Calculated properties

When an arsenic–hydrogen defect pair (As<sub>Ga</sub>–H<sub>i</sub>) in cubic GaAs (charge -1, atom: As with 1 H at 1.57 Å and 4 As at 2.57 to 2.96 Å, part of the defect) is calculated with r²SCAN ΔSCF (remark: such values missed their lab check; one k-point can split like atoms by about 0.3 eV), the change in arsenic 3d binding energy from its perfect-crystal value is 0.12 eV, the initial-state As 3d binding-energy shift with respect to the pristine crystal is 0.09 eV and the core-hole screening component of the arsenic 3d XPS chemical shift vs. the defect-free crystal is 0.03 eV.